Calculated properties

compound & case & functional & remark & result \\
\hline
low-density amorphous structure of InGaZnO4 at 5.53 grams per cubic centimetre & O atom (neighbours Ga at 1.84 Å (which has 4 O), Zn at 1.96 Å (4 O), In at 2.16 Å (5 O), Zn at 2.18 Å (5 O)), defect-free, melt-quenched sample 6 & LAK ΔSCF on r2SCAN geometries & not checked against measurements; a learned potential made the glass & core-level O 1s binding-energy shift (relative to its element's mean in the defect-free film) 0.22 eV \\
Si(001)-supported HfO2/SiO2 containing La dopants & O atom (bonded to 3 Hf at 2.04 to 2.18 Å; 0.9 Å into the amorphous HfO2 from the SiO2/HfO2 interface nearest the channel's upper face) in a stack & r2SCAN ΔSCF on HSE06 geometries & atoms' shifts narrowly missed their lab check; one small model of the interface; includes this model's interface dipole & core-level O 1s binding-energy shift (relative to the mean line inside the amorphous SiO2 on the channel's upper face) -1.81 eV \\